Ti4InGeN2 [P-6m2], point defect S_N, 1 in 8; MS1; density of states within about 0.4 eV of the Fermi energy 0.573 states/eV per atom
ZrAuInSn [Pmmm]; r2SCAN; density of states within about 0.4 eV of the Fermi energy 0.392 states/eV per atom
Ca6Au5Cu [C2/m], neutral Cu-on-Ca antisite (next to 6 Au and 2 Cu), 36-atom cell; PBEsol; density of states within about 0.4 eV of the Fermi energy 0.587 states/eV per atom
Zr2AuAl2 [C2/m], point defect Ag_Au, 1 in 6; PBEsol; density of states within about 0.4 eV of the Fermi energy 0.630 states/eV per atom
Ni3InSn2 [P6/mmm]; HSE06; density of states within about 0.4 eV of the Fermi energy 0.278 states/eV per atom
Nb5Ru3 [P4/mmm], point defect v_Nb[0] (site 3 of 3), 32-atom cell; mBEEF; density of states within about 0.4 eV of the Fermi energy 0.980 states/eV per atom
Hf3Cu6Ga5 [C2/m], point defect v_Hf[0] (17-fold site), 28-atom cell; HSE06; density of states within about 0.4 eV of the Fermi energy 0.343 states/eV per atom
HfPtNiZn [I-4m2], point defect Hf_Pt[0], 32-atom cell; SG4; density of states within about 0.4 eV of the Fermi energy 0.538 states/eV per atom
NiSnSb [Pmn2_1], point defect Co_Ni, 1 in 8; PBEsol; density of states within about 0.4 eV of the Fermi energy 0.404 states/eV per atom
Co2Ag2Cu3 [Cm]; HSE06; density of states within about 0.4 eV of the Fermi energy 0.246 states/eV per atom
Ca3Sn [P6_3/mmc], point defect Sn_i[0], 24-atom cell; SG4; density of states within about 0.4 eV of the Fermi energy 0.443 states/eV per atom
ordered ScZr0.5Ti1.5NbC4 [C2/m]; r2SCAN; density of states within about 0.4 eV of the Fermi energy 0.162 states/eV per atom; alloy formation enthalpy from the Imma parent compounds ScZr2NbC4 and ScTi2NbC4 26.23 meV per atom
ordered TaMoSe3.5Te0.5 [Pm], point defect v_Mo[0] (next to 5 Se and 1 Te), 24-atom cell; rVV10; density of states within about 0.4 eV of the Fermi energy 0.511 states/eV per atom
CaY3Zr2N6 [C2/m]; MS-PBEl; density of states within about 0.4 eV of the Fermi energy 0.142 states/eV per atom
Ag3ClF5 [Imm2]; r²SCAN+D3(BJ); density of states within about 0.4 eV of the Fermi energy 0.627 states/eV per atom
Hf6ZrTiN2 [Fm-3m]; MS-B86bl; density of states within about 0.4 eV of the Fermi energy 0.879 states/eV per atom; alloy formation enthalpy from the Pm-3m parent compounds Hf3ZrN and Hf3TiN 8.430 meV per atom